First-principles data

Task: estimate the r2SCAN-D4//ωB97X-D3(BJ) result for cleavage of the SeCl–NiPr2 bond in gas-phase SeCl(NiPr2) (remark: not checked against measurements).
Answer: ΔE_diss(0 K) 2.18 eV

Q: What does DFT (PBEsol) give for Mg segregant at the N-terminated Rh(111)/TiN(111) coincidence interface (one solute atom per 1.00 nm², matched at 16:13 surface cells, rotated by 13.9°, TiN strained by -0.4% and -0.4%) (remark: the same calculation in r2SCAN missed its lab check; an idealized interface, with no sites tried inside the TiN)?
A: The change in Griffith work of interfacial separation per solute atom (Rice-Wang, negative if embrittling), solute on the rhodium fracture surface is 0.29 eV.

Q: What does RPBE//rev-vdW-DF2 give for the dissociation step *Ru(C2H5)Cl3 → *RuCl3 + *C2H5 on the (110) facet of RuAl terminated by both Al and Ru (remark: further bonds break past the saddle)?
A: The Ea from the adsorbed reactant is 0.71 eV.

Task: estimate the LC-ωPBE-D3(BJ)/SMD//B3LYP-D4 with no outer waters result for the aqueous conversion of [Sn(NH2OH)2(H2O)2]²⁺ (distorted seesaw, singlet, ligand bound by 2 O on N, protonated at amine N ×2) to [Sn(NH2OH)2(H2O)3]²⁺ (square pyramidal, singlet, ligand bound by 2 O on N, protonated at amine N ×2) (balanced by liquid water; ligand, in any protonation state: hydroxylamine) (remark: not checked against measurements).
Answer: standard Gibbs energy difference (products − reactants) at 25 °C 7.3 kJ/mol

Q: What does r2SCAN meta-GGA give for Si on As's site next to a vacancy of As in zinc-blende GaAs (F-43m) (net spin 1 μB at charge +1 and 0 μB at charge 0) (remark: one charge is never the lowest (negative U); one vibration describes it poorly; one charge would lose its carrier to a band; from an extrapolated curve; such values missed their lab check)?
A: The S (q = +1, from the q = 0 geometry) is 65.

Task: estimate the HSE06 on r2SCAN geometries result for a Ga atom (bonded to 4 O; 3.65 Å from the defect) at interstitial H (charge +1; as a hydroxyl; nearest metals Ga at 2.4 Å, Ga at 2.4 Å, Ga at 3.0 Å, Ga at 3.1 Å and In at 3.4 Å) in amorphous InGaO_x (In/Ga = 1/2) (remark: such values missed their lab check; a learned potential made the glass).
Answer: C_Q(⁷¹Ga) -18.0 MHz

Task: estimate the r2SCAN on HSE06 geometries result for interstitial Pt in 4H-SiC (P63mc) (4H polytype, charge -1, spin 1/2, about C1 symmetry, nucleus: Si with 2 C at 1.81 to 1.85 Å, 1 Pt at 2.13 Å and 2 Si at 2.54 to 2.57 Å, with the most spin).
Answer: Voronoi spin population of the atom 0.329 electrons

Q: What does r2SCAN+rVV10 give for N adatom on clean ZrN(100) (coverage 0.73 per nm²) (remark: this method missed its lab check)?
A: The electronic adsorption energy ΔE_ads, exothermic negative is -4.54 eV and the Ead referenced to 0.5 N2 is 0.25 eV.

Task: estimate the DD-PBE0 on HSE06 geometries result for a N–Cu defect pair (N(O)–Cu(Zn)) in ZnO (charge +3, spin 1/2, about Cs symmetry, nucleus: O with 4 Zn at 1.91 to 2.10 Å, 4.01 Å from the atom with the most spin) (remark: may be spin-contaminated).
Answer: ¹⁷O hyperfine coupling (Axx + Ayy + Azz)/3 8.24 MHz, ¹⁷O anisotropic HFCC A_aniso (A∥ = A_iso + 2A_aniso) 2.40 MHz, CQ(¹⁷O) -0.94 MHz and Voronoi spin population of the atom -0.013 electrons

Q: What does ωB97X-D3(BJ) give for the exchange reaction RuH(O)F3(g) + BH3(g) → RuH2(O)F2(g) + BH2F(g)?
A: The separation between the B and H atoms of the second reactant's reacting bond is 1.20 angstrom, the Mayer bond order of the reacting B-H bond in the second reactant is 0.98 and the Hirshfeld charge at the B center of the second reactant is 0.18 e.

Task: estimate the LAK on r2SCAN geometries result for an O atom (bonded to 1 Ga and 2 Zn at 1.82 to 2.00 Å) in amorphous GaZnO_x (Ga/Zn = 1/2) (defect-free, quenched sample 6) (remark: such values missed their lab check; a learned potential made the glass).
Answer: ¹⁷O quadrupolar coupling constant C_Q 4.30 MHz

Q: What does r2SCAN molecular dynamics give for the recoil ejection of H from the surface of Si(111) with one H on every top Si atom and 6.9 per nm² of further H added (kick along the outward normal to the H atom, which has 1 H-Si bond to the surface and is outermost, 1.15 nm² cell at 0 K) (remark: this method missed its lab check on differences between elements' cohesive energies)?
A: The threshold recoil energy Eth is 4.13 eV and the threshold recoil energy normalized to the frozen-atom removal energy is 1.08.

Task: estimate the r2SCAN ΔSCF on HSE06 geometries result for a Si atom (bonded to 4 O at 1.61 to 1.67 Å; 3.8 Å from the defect's centre; 0.8 Å into the amorphous SiO2 from the interface) at interstitial O (charge +2; 1.8 Å into the amorphous HfO2 from the interface) in a stack of amorphous HfO2/amorphous SiO2 heterostructure (remark: atoms' shifts narrowly missed their lab check; one small model of the interface; includes a wider rearrangement of the stack; atoms move off their sites; the frozen core made Si's shifts 12% too large in test molecules).
Answer: Si 2p core-level shift relative to the same atom in the defect-free structure 0.63 eV

Task: estimate the r2SCAN ΔSCF on r2SCAN+rVV10 geometries result for a C atom (in C12H10Co2O6; bonded to O, C and 2 Co) of reacted dicobalt hexacarbonyl tert-butylacetylene (rearranged) on clean m-ZrO2(-111) (coverage 0.75 per nm²) (remark: not checked against measurements; other products may be lower; less sure, as electrons probably drifted into a level that the hole pulls down).
Answer: core-level C 1s binding-energy shift (relative to C bonded to O and Co in gaseous CCTBA, a mean over 6 such atoms) -1.56 eV and final-state (screening) part of the C 1s shift (relative to C bonded to O and Co in gaseous CCTBA, a mean over 6 such atoms) -1.72 eV

Task: estimate the RPBE//r2SCAN+rVV10 result for a neutral S atom on Ge's site in Ge(001)-(2×1):Cl (1.28 nm² cell) (remark: r2SCAN+rVV10 missed its lab check; includes a rearrangement of the surface).
Answer: segregation energy from the ninth to the third atomic layer (between the dimer rows), negative if favourable -0.27 eV and segregation energy from layer 9 to layer 3 (beneath a dimer row), negative if favorable -0.71 eV

Q: What does HISS give for interstitial oxygen near the interfaces of SiO2 on the polar basal faces of 4H-SiC (3.9 Å into the amorphous SiO2 from interface 2, the C face, (000-1), of 4H-SiC against SiO2, bonded to 2 Si at charge 0, bonded to 2 Si at charge -2) (remark: one site in one model; includes a wider rearrangement of the stack; its rebonding leaves an atom further out short of a bond; the defect moves or rebonds away from this site; not converged with the cell's size; its depth differs with its charge; the same calculation in HSE06 missed its lab check)?
A: The ε(-1/-2) − E_VBM, 4H-SiC is 0.79 eV.

Task: estimate the rev-vdW-DF2 result for an ordered monolayer of the phosphonic acid C11H26NO3P (R-PO(OH)2 → RPO3H* + H*, R = 11-aminoundecyl, H* on a surface anion) on rutile SnO2, clean (110) surface (3.11 molecules per nm², 2 per cell) (remark: this kind of calculation missed its lab check; sensitive to the slab's thickness; such tilts were far too large; a proton has passed between the heads, so the equation gives their average form).
Answer: average angle between the molecular tails and the surface normal 57 °

Q: What does r2SCAN meta-GGA give for an O atom (bonded to 2 Ga and 1 Zn; 3.31 Å from the defect) at an O vacancy holding two H (charge +2; as one H on metal and a hydroxyl; the missing O was bonded to 3 Ga; nearest metals Ga at 1.5 Å, Zn at 2.9 Å, Ga at 3.0 Å, Ga at 3.0 Å and Ga at 3.0 Å) in a-InGaZnO (In:Ga:Zn = 1:4:1) (remark: not checked against measurements; a learned potential made the glass; includes a lasting rearrangement of the glass; without the cell's charged background, about 0.2 eV higher per unit of positive charge; with the core hole its sign may differ)?
A: The initial-state O 1s core-level shift (CLS) from the mean O binding energy in the defect-free film is -0.06 eV and the initial-state chemical shift of the O 1s XPS binding energy from the same atom's defect-free value is 0.11 eV.

Q: What does HSE06 hybrid DFT give for a Zn–Ge defect pair (Zn(Ga)–Ge(Ga)) in beta-Ga2O3 (charge +1, spin 1/2, on the Ga site with 4 O at a mean 1.84 Å and the Ga site with 4 O at a mean 1.84 Å, about C1 symmetry, nucleus: Ge with 4 O at 1.74 to 1.78 Å, part of the defect, 4.73 Å from the atom with the most spin) (remark: the isotropic part lacks core polarization)?
A: The isotropic hyperfine coupling A_iso of the ⁷³Ge nucleus is 0.12 MHz and the anisotropic ⁷³Ge hyperfine coupling constant b (A∥ = a + 2b) is -0.02 MHz.

Task: estimate the G0W0@ωB97X-D3(BJ)//ωB97X-D3(BJ) result for gaseous Ir(NMe2)3 (name: tris(dimethylamido)iridium) (remark: not checked against measurements).
Answer: vertical ionization energy from occupied level 13 (counted from the HOMO, degenerate levels as one) 22.5 eV and vertical ionization energy from occupied level 14 (counted from the HOMO, degenerate levels as one) 27.1 eV

Q: What does HSE06 at r2SCAN's lattice give for a H–vacancy defect pair (H(i)–V(F)) in CaF2 (Fm-3m, no. 225) (charge 0, Td symmetry, local vibrational mode: the only one, 3-fold degenerate) (remark: the H fills the vacancy)?
A: The ν_harm is 958 1/cm.

Task: estimate the r2SCAN meta-GGA result for an In atom (bonded to 6 O and 1 H; to 6 O without the defect; 1.91 Å from the defect) at an O vacancy with one H 2.3 Å away (charge -1; as H on metal; the missing O was bonded to 1 In and 2 Zn; the metals nearest to the vacant site are Zn at 1.5 Å, Zn at 1.6 Å, In at 1.8 Å, In at 3.0 Å and In at 3.7 Å) in amorphous In-Zn oxide (In:Zn = 5:1) (remark: such values missed their lab check, which had only other elements; a learned potential made the glass; it may ionize in a larger cell; metals trap two of the electrons, and in HSE06 such forms are almost never as stable as charge +1; the sign means little, as η is near 1).
Answer: ¹¹⁵In quadrupolar coupling constant C_Q 218 MHz and η (EFG) 0.90

Q: What does r2SCAN meta-GGA give for self-trapped holes (a peroxide at charge +2) in amorphous In-Ga-Zn oxide (In:Ga:Zn = 4:1:1) (on atoms within a few Å of an O site at the top of the valence band, originally bonded to Ga at 1.83 Å, Zn at 1.94 Å, Zn at 2.10 Å, In at 2.17 Å) (remark: a learned potential made the glass; not checked against measurements, and a related check on crystals missed; a single hole may be bound too weakly; one site in one model; the holes would rather be in the valence band)?
A: The effective electron correlation energy (U) is -0.33 eV.

Q: What does r2SCAN on HSE06 geometries give for As substituting for O (As(O)) in bixbyite In2O3 (Ia-3, no. 206) (charge +2, spin 1/2, about C1 symmetry, nucleus: O with 1 As at 1.79 Å and 2 In at 2.23 to 2.24 Å, 1.79 Å from the atom with the most spin) (remark: this charge is never the stable one; in a test radical the isotropic part was over 25% off the all-electron value)?
A: The ¹⁷O hyperfine coupling (Axx + Ayy + Azz)/3 is -15.8 MHz and the ¹⁷O anisotropic HFCC A_aniso (A∥ = A_iso + 2A_aniso) is -14.9 MHz.

Q: What does PBEsol on HSE06 geometries give for Sn on Hf's site next to Sr on Hf's site in monoclinic HfO2 (P21/c) (charge -1, spin 1/2, about C1 symmetry, nucleus: Sr with 7 O at 2.27 to 2.52 Å, part of the defect, 4.45 Å from the atom with the most spin) (remark: this charge is never the stable one; the isotropic part lacks core polarization)?
A: The isotropic hyperfine interaction constant A_iso for ⁸⁷Sr is -11.0 MHz and the axial hyperfine constant b(⁸⁷Sr) (with A∥ = a + 2b) is -3.90 MHz.

Q: What does r2SCAN+rVV10//rev-vdW-DF2 give for the reaction TaCl* → Ta* + Cl* on Si-terminated TaSi2(10-12) precovered with 15.7 Si per nm² (1.53 nm² cell) (remark: the same calculation in rev-vdW-DF2 missed its lab check on clean surfaces' barriers; the layer has a lower arrangement that the search missed; the surface itself rearranges; the layer rearranges into a higher form than its reference, and a lower one may exist; the layer is metastable; only an estimate, as no saddle converged)?
A: The transition-state destabilization relative to the clean surface, both energies referenced to the gas (positive = less stable) is -1.31 eV.

Q: What does r2SCAN meta-GGA give for Cl segregated at the Σ5 (310)[001] symmetric tilt grain boundary in bcc W (one solute atom per 0.79 nm²) (remark: not checked against measurements)?
A: The energy change on moving the solute from a substitutional site in bulk W to the free-surface site where cleavage leaves it is -7.52 eV.

Q: What does rev-vdW-DF2 give for the band of the rock of CH3 bonded to N (the 3rd highest in wavenumber of 4 such; one mode per cell) at the reacting site after the step SiMe3(NMe2) → SiMe3* + NMe2* on bare Mo(110) (1.1 nm² cell) (remark: not checked against measurements; the product may have lower forms)?
A: The surface-normal component of the infrared intensity per cell is 0.0 km/mol.

Q: What does B3LYP-D4/C-PCM give for the second transition state in the aqueous cleavage of the Hf-N bond of Hf(NH2)3-NHHf(NH2)3 (a cluster model of a nitrogen-rich nitride of Hf) by HF2⁻ (3 further explicit waters, etchant at 1 mol/L, a path on which the metal first binds the new group; at this point: H transfer)?
A: The internuclear distance of the scissile Hf–N bond to the leaving group is 2.252 angstrom and the imaginary frequency magnitude is 1140 1/cm.

Task: estimate the ωB97M-V/C-PCM//B3LYP-D4 result for aqueous-phase scission of the germanium–silicon bond in Ge(OH)F2-SiH3 (a molecular model for SiGe) by HF (3 further explicit waters, etchant at 1 mol/L, associative path) (remark: this method missed its lab check; in ωB97M-V/SMD it lies below a neighboring minimum, so is no barrier from that side).
Answer: first transition-state free energy with respect to infinitely separated reactants (germanium–fluorine bond formation and hydrogen transfer, 25 °C) 20.6 kJ/mol

Task: estimate the PBEsol on HSE06 geometries result for Au on Ge's site in diamond-cubic Ge (Fd-3m) (at the measured lattice, charge 0, spin 1/2, about Cs symmetry) (remark: sensitive to the k-mesh).
Answer: net unpaired spin on all gold atoms combined 0.11 electrons and net unpaired spin on all germanium atoms combined 0.89 electrons

Task: estimate the TASK on r2SCAN geometries result for anatase-phase TiO2 (space group I41/amd) with 0.781% of the O atoms replaced by H (4.6×10²⁰ cm⁻³) (periodic array of neutral dopants, at the undoped r2SCAN lattice, no spin-orbit coupling) (remark: the same calculation in HSE06 missed its lab check).
Answer: Fermi level with the valence band maximum set to zero 3.238 eV, optical effective mass of electrons m*_opt 0.853 m_e and ωp (unscreened) 0.860 eV